DFT results

Tl2Ag2SeS (space group P21/m) (2 + 2 superlattice) was studied in DFT-PBEsol, where its E_form equals -0.2 eV atom⁻¹. Within DFT-HSE06, ordered In0.5Ga0.5As0.25P0.25Sb0.5 (space group P2, no. 3) (2:2 superlattice) is found to have a calculated band gap of 0.4 eV. A freestanding sheet of gallium selenide (GaSe) was studied in HSE06+D3, where its E_vac − E_CBM equals 3.5 eV. Ga3AsSb2 (space group F222, no. 22) was studied in DFT-r2SCAN, where its E_form equals 0.1 eV atom⁻¹. RuBC (space group P21/m, no. 11) (2:2 superlattice) was studied in TM, where its volume equals 9 Å3/atom. Within DFT-r2SCAN, CdPbAsP (space group I212121, no. 24) (1:1 superlattice) is found to have an E_form of 0.0 eV atom⁻¹. BaSrMgZnN (space group Pmmm, no. 47) (1:1 superlattice) was studied in PET-MAD-S 1.6 (machine-learned potential), where its elastic Debye temperature θD equals 282.6 K. Within DFT-HSE06, Ir2Co3Ni3 (space group Pmm2, no. 25) (1:1 superlattice) is found to have a magnetization M of 1.3 μB per atom.